{"formula": "orthorhombic TiP2S6(110)/tetragonal SnO2(110) interface", "xc": "r²SCAN+rVV10 with HSE06 band edges", "ΔE_v (TiP2S6 relative to SnO2) [eV]": 1.59, "ΔE_c (TiP2S6 relative to SnO2) [eV]": 1.06}
{"formula": "Al host with H solute at T = 700 K", "xc": "r2SCAN", "ΔG_seg at grain boundaries [eV]": -0.195, "E_seg at the most stable site [eV]": -0.359, "solute misfit volume [Å3]": 4.23}
{"formula": "orthorhombic LaOS(110)/tetragonal SnO2(101) stack", "xc": "r²SCAN+rVV10", "ideal work of separation [J/m2]": 0.987, "shortest film–substrate distance [Å]": 2.50, "interface dipole Δ [eV]": -2.03}
{"formula": "I-42d SiO2(101) on Fd-3m C(111)", "xc": "r²SCAN+rVV10", "shortest film–substrate distance [Å]": 1.41}
{"formula": "calcium-ferrite-type CaGa2O4", "sg": "Pnma", "xc": "HSE06 with spin-orbit coupling where it matters, at 300 K", "electron density-of-states effective mass (HSE06) [m0]": 0.32}
{"formula": "cubic Bi2Ir2O7(111)/orthorhombic Cu2SnTe3(101) stack", "xc": "r²SCAN+rVV10", "ideal work of separation [J/m2]": 1.33, "shortest film–substrate distance [Å]": 1.97, "contact potential [eV]": -0.534}
{"formula": "tetragonal Th2N2Te(103)/cubic GeTe(110) stack", "xc": "r²SCAN+rVV10", "ideal work of separation [J/m2]": 0.699, "shortest film–substrate distance [Å]": 1.95, "interface dipole Δ [eV]": -0.815}
{"formula": "cubic Na2Se(110)/cubic CdTe(110) stack", "xc": "r²SCAN+rVV10", "ideal work of separation [J/m2]": 0.776, "shortest film–substrate distance [Å]": 2.71, "interface dipole Δ [eV]": -1.36}